Computed values

r2SCAN gives the (211) Zr3Si2 surface in P4/mbm a surface energy of 1.98 J/m2.
r²SCAN+rVV10 gives anti-ThCr2Si2-type La2BiO2 a bulk modulus of 67 GPa.
ensemble Monte Carlo (on r²SCAN's valleys corrected by HSE06) predicts that SiSe2 in I-42d (bands: hse06, direction: fastest, kelvin: 300, field: 100, length: 50) (remark: with couplings borrowed from higher states) has an electron mobility along the field by Monte Carlo of 70 cm²/(V s).
HSE06 gives Ga3Mo4Se11 in P321 a calculated band gap of 1.98 eV.
HSE06 with spin-orbit coupling where it matters, at 300 K gives ZnGa2GeP4 in I-42m a density-of-states mass of the electrons in HSE06 of 1.43 mₑ.
r²SCAN+U gives ZnCrRhO4 in P4122 a calculated band gap of 1.75 eV.
r²SCAN+rVV10 predicts that Na2S3 in C2/c has a magnetic moment of 0.00 μB/atom.
When PbTiO3 (macedonite, P4mm) is measured, the formation enthalpy is -1198.7 kJ/mol, or -2.4847 eV/atom (298.15 K). HSE06 gives PbTiO3 in P4122 a formation energy of -2.34 eV/atom.